First-principles data

Q: What does DFT (r2SCAN) give for Co4Ga3Ti (I4/mmm, #139)?
A: The enthalpy of formation is -0.3 eV atom⁻¹.

Task: estimate the strained cells' stresses (r2SCAN+rVV10) result for ordered MgSe0.75S0.25 (R3m, #160).
Answer: AMSET input longitudinal modulus 77 GPa

Q: What does hybrid DFT (HSE06) give for yttrium molybdate (Y2Mo3O12) (Pba2, #32)?
A: The calculated minimum vertical gap between the valence and conduction bands is 5.16 eV, the ρ_calc is 3.81 g/cm^3 and the formation energy ΔE_cp relative to the most competing phases is 27 meV atom⁻¹.
When Y2Mo3O12 (tetragonal, P-421m) is measured, the density is 4.79 g/cm³.

Task: estimate the r2SCANh result for Mg14CdZnO16 (P4/mmm).
Answer: atomic volume 10 A^3/atom

Task: estimate the r2SCAN+rVV10 result for Hf3ZnN (Cmcm).
Answer: shear elastic modulus 106 GPa and Young's modulus of elasticity 262 GPa

Task: estimate the hybrid DFT (HSE06) result for Cu3Se2TaTe2 (Cmm2, #35).
Answer: atomic volume 26 A^3/atom

Q: What does strained cells' stresses (r2SCAN) give for Ag2MgSiTe4 (I-4, #82) (temperature: 900, bands: hse06, carriers: holes, doping: 19)?
A: The AMSET input longitudinal modulus is 62 GPa.

Q: What does r2SCAN+rVV10 give for Ni3Sb2Te2 (Cm, #8)?
A: The a-axis plasma energy ħω_p is 4.52 eV, the plasma frequency along the b axis is 4.89 eV, the ω_p,c is 4.32 eV and the highest Drude plasma frequency along any direction is 4.89 eV.

Task: estimate the a fit to the RPA's screening (on r2SCAN's bands) result for gamma-Bi2MoO6.
Answer: reciprocal screening length 1.37 Å⁻¹

Q: What does DD-r2SCANH with spin-orbit coupling give for BCsP2Rb2 (C2/c, #15)?
A: The calculated E_gap is 3.2 eV.

Q: What does r2SCAN with independent particles and r2SCANh's gap, where absorption reaches 1 per μm give for GeIn2Te (I-42d, #122) (gap: own, wavelength: 589, thickness: 500)?
A: The optical absorption edge taken at α = 1 μm⁻¹ is 0.68 eV.

Task: estimate the r2SCAN with the gap of HSE06, with independent particles result for perovskite cadmium titanate (Pnma, #62).
Answer: imaginary part of the film's refractive index at 532 nm 0.00 and real part of the film's complex refractive index at 532 nm 2.49